Calculated properties

Crystal & Space group & Case & Functional & Result & experiment \\
\hline
MgCdHg2Te4 & Pmm2 & - & PET-MAD-S 1.6 (machine-learned potential) & modulus of rigidity (Hill average) 10.99 GPa; Hill Young's modulus E$_{H}$ 30.11 GPa; Poisson's ratio (Hill) 0.370; polycrystalline longitudinal elastic wave velocity v$_{l}$ 2.924 km/s; speed of sound (shear waves, polycrystal) 1.329 km/s; Debye temperature (elastic) 136.4 K & - \\
ZnGeN$_{2}$ & #160 & - & DFT-PBEsol & a-axis length 3.186 Å; c-axis lattice parameter 15.76 Å; density ρ 5.968 g/cm^3; mean nearest-neighbour distance 1.880 Å & - \\
MgSiO$_{3}$ & #161 & +2.4% isotropic strain within the (0001) plane & PBE0@PBE & calculated band gap E$_{g}$ 7.11 eV & unstrained MgSiO3 (enstatite, Pbca): band gap 8.8 eV (300 K, normal-incidence specular reflectance) \\
VO$_{2}$ & #225 & at 3 GPa & CHGNet 0.3.0 (machine-learned potential) & enthalpy difference ΔH vs. the anatase polymorph 221.2 meV atom⁻¹ & - \\
Zr3GeSi2N8 & Pm & - & HSE06@PBE & calculated lowest direct band-gap energy E$_{dir}$ 3.057 eV & - \\
SiGe & C2/m & - & Tersoff (force field) & atomic volume 21.3 Å³ per atom & - \\
In3GaTe2Se2 & - & sheet, +1% uniaxial strain in its plane, at right angles to a shortest lattice vector & PBE+D3 & reciprocal of the direction-averaged inverse hole effective mass 0.235 m0 & - \\
ordered Ge$_{0.4}$Si$_{0.6}$C & #156 & -1.5% isotropic strain within the (0001) plane & GFN1-xTB (tight binding) & atomic volume 11.4 Å³ per atom & - \\
MoSeTe & #186 & - & DFT (LDA) & atomic volume 21.6 Å³ per atom & - \\
SnSi$_{2}$O$_{6}$ & #5 & -2.4% isotropic strain within the (010) plane & MACE-MPA-0 (machine-learned potential) & atomic volume 14.3 Å³ per atom & - \\
HfZrNb2N4 & P2/m & on the lattice of HfTiNb2N4 & DFT-PBEsol & calculated band gap E$_{g}$ 0.00 eV & - \\
NbO2 & I41/amd & - & r2SCAN+rVV10 & density of electronic states g(E) within roughly 0.2 eV on either side of the Fermi level 0.246 states/eV per atom & - \\